According to PET-MAD-S 1.6+D3(BJ) (machine-learned potential), RbNaSc<sub>2</sub>S<sub>4</sub> (P-6m2) has a G<sub>Hill</sub> of 33.47 GPa, an E<sub>VRH</sub> of 83.38 GPa, an elastic modulus C<sub>11</sub> of 108.9 GPa, an elastic modulus C<sub>12</sub> of 31.32 GPa, an elastic modulus C<sub>13</sub> of 26.64 GPa and an elastic modulus C<sub>33</sub> of 104.8 GPa. At the GFN1-xTB (tight binding) level, MoW<sub>3</sub>S<sub>7</sub>Te (P3m1) (remark: doubtful: it relaxed to a cell whose proportions differ from the given one's by over 8%) shows a G<sub>Hill</sub> of 38.92 GPa, an E<sub>VRH</sub> of 97.57 GPa, an elastic modulus C<sub>11</sub> of 200.5 GPa, an elastic modulus C<sub>12</sub> of 27.60 GPa and an elastic modulus C<sub>13</sub> of 16.30 GPa. According to MACE-MPA-0+D3(BJ) (machine-learned potential), LiCuBi<sub>2</sub>O<sub>2</sub>S<sub>2</sub> (P-4m2) has a G<sub>Hill</sub> of 34.40 GPa, an E<sub>VRH</sub> of 89.86 GPa, an elastic modulus C<sub>11</sub> of 147.8 GPa, an elastic modulus C<sub>12</sub> of 64.03 GPa, an elastic modulus C<sub>13</sub> of 56.27 GPa and an elastic modulus C<sub>33</sub> of 81.94 GPa. According to EAM (force field), TaCo<sub>5</sub> (P-62m) has a G<sub>Hill</sub> of 70.80 GPa, an E<sub>VRH</sub> of 190.6 GPa, an elastic modulus C<sub>11</sub> of 291.2 GPa, an elastic modulus C<sub>12</sub> of 171.5 GPa, an elastic modulus C<sub>13</sub> of 151.7 GPa and an elastic modulus C<sub>33</sub> of 326.5 GPa. According to MACE-MPA-0 (machine-learned potential), Co<sub>2</sub>NiAl<sub>4</sub> (R-3m) has a G<sub>Hill</sub> of 83.68 GPa, an E<sub>VRH</sub> of 212.1 GPa, an elastic modulus C<sub>11</sub> of 274.9 GPa, an elastic modulus C<sub>12</sub> of 98.58 GPa, an elastic modulus C<sub>13</sub> of 89.64 GPa and an elastic modulus C<sub>33</sub> of 262.9 GPa. At the MACE-MPA-0 (machine-learned potential) level, Fe<sub>2</sub>Co<sub>2</sub>Ni<sub>5</sub> (C2/m) shows a G<sub>Hill</sub> of 90.55 GPa, an E<sub>VRH</sub> of 234.5 GPa, a VRH Poisson's ratio of 0.295, a polycrystalline longitudinal elastic wave velocity v<sub>l</sub> of 6.000 km s⁻¹, a transverse sound velocity v<sub>t</sub> of the polycrystalline aggregate of 3.235 km s⁻¹ and a Debye characteristic temperature from elastic data of 481.2 K. At the PBEsol level, Mn<sub>3</sub>Al<sub>2</sub>Sn (Cmmm) shows a G<sub>Hill</sub> of 77.63 GPa, an E<sub>VRH</sub> of 195.7 GPa, a VRH Poisson's ratio of 0.260, a polycrystalline longitudinal elastic wave velocity v<sub>l</sub> of 5.966 km s⁻¹, a transverse sound velocity v<sub>t</sub> of the polycrystalline aggregate of 3.397 km s⁻¹ and a Debye characteristic temperature from elastic data of 467.7 K. At the PET-OMat-S (machine-learned potential) level, FePb4 (P4/mcc) (on the lattice of FeSn4) (remark: doubtful: it relaxed to a cell whose proportions differ from the given one's by over 8%) shows a G<sub>Hill</sub> of 26.20 GPa, an E<sub>VRH</sub> of 70.65 GPa, an elastic modulus C<sub>11</sub> of 105.1 GPa, an elastic modulus C<sub>12</sub> of 52.55 GPa, an elastic modulus C<sub>13</sub> of 64.14 GPa and an elastic modulus C<sub>33</sub> of 137.3 GPa. According to PET-OMat-S (machine-learned potential), MgHg<sub>2</sub>ZnTe<sub>4</sub> (R3m) has a G<sub>Hill</sub> of 13.91 GPa, an E<sub>VRH</sub> of 36.86 GPa, an elastic modulus C<sub>11</sub> of 57.15 GPa, an elastic modulus C<sub>12</sub> of 25.56 GPa, an elastic modulus C<sub>13</sub> of 21.71 GPa and an elastic modulus C<sub>33</sub> of 63.02 GPa. At the MACE-MPA-0 (machine-learned potential) level, Na<sub>2</sub>ZrSeO<sub>6</sub> (R-3) shows a G<sub>Hill</sub> of 64.45 GPa, an E<sub>VRH</sub> of 166.8 GPa, an elastic modulus C<sub>11</sub> of 242.0 GPa, an elastic modulus C<sub>12</sub> of 87.47 GPa, an elastic modulus C<sub>13</sub> of 84.27 GPa and an elastic modulus C<sub>33</sub> of 219.9 GPa. At the PET-OMat-S (machine-learned potential) level, La<sub>4</sub>AsTe<sub>3</sub> (R-3m) shows a G<sub>Hill</sub> of 25.76 GPa, an E<sub>VRH</sub> of 66.90 GPa, an elastic modulus C<sub>11</sub> of 88.34 GPa, an elastic modulus C<sub>12</sub> of 30.54 GPa, an elastic modulus C<sub>13</sub> of 46.63 GPa and an elastic modulus C<sub>33</sub> of 74.30 GPa. At the GFN1-xTB (tight binding) level, In2GaN3 (P-4m2) shows a G<sub>Hill</sub> of 35.84 GPa, an E<sub>VRH</sub> of 94.08 GPa, an elastic modulus C<sub>11</sub> of 137.2 GPa, an elastic modulus C<sub>12</sub> of 47.40 GPa, an elastic modulus C<sub>13</sub> of 66.82 GPa and an elastic modulus C<sub>33</sub> of 115.5 GPa. According to MACE-MPA-0 (machine-learned potential), HfPdAu<sub>6</sub> (C2) has a G<sub>Hill</sub> of 30.47 GPa, an E<sub>VRH</sub> of 85.46 GPa, a Γ-point frequency of the computational cell's topmost phonon branch of 141.8 1/cm, an energy measured from that of the C2/m ordering with an unlike-pair fraction of 50% of 5.548 meV/atom, a VRH Poisson's ratio of 0.402 and a polycrystalline longitudinal elastic wave velocity v<sub>l</sub> of 3.303 km s⁻¹. At the EAM (force field) level, CoAg (P4/nmm) shows a G<sub>Hill</sub> of 45.99 GPa, an E<sub>VRH</sub> of 123.9 GPa, an elastic modulus C<sub>11</sub> of 209.4 GPa, an elastic modulus C<sub>12</sub> of 82.16 GPa, an elastic modulus C<sub>13</sub> of 121.9 GPa and an elastic modulus C<sub>33</sub> of 151.0 GPa. At the r2SCAN level, Cd<sub>2</sub>ZnC<sub>10</sub>N<sub>4</sub>O<sub>8</sub>H<sub>14</sub>Cl<sub>4</sub> (P-1) shows a G<sub>Hill</sub> of 7.86 GPa, an E<sub>VRH</sub> of 20.86 GPa, a VRH Poisson's ratio of 0.327, a polycrystalline longitudinal elastic wave velocity v<sub>l</sub> of 3.615 km s⁻¹ and a transverse sound velocity v<sub>t</sub> of the polycrystalline aggregate of 1.831 km s⁻¹. At the PET-OMat-S (machine-learned potential) level, Pt<sub>3</sub>AgRu<sub>4</sub> (P2/m) shows a G<sub>Hill</sub> of 108.0 GPa, an E<sub>VRH</sub> of 280.7 GPa, a VRH Poisson's ratio of 0.299, a polycrystalline longitudinal elastic wave velocity v<sub>l</sub> of 4.965 km s⁻¹, a transverse sound velocity v<sub>t</sub> of the polycrystalline aggregate of 2.658 km s⁻¹ and a Debye characteristic temperature from elastic data of 359.2 K.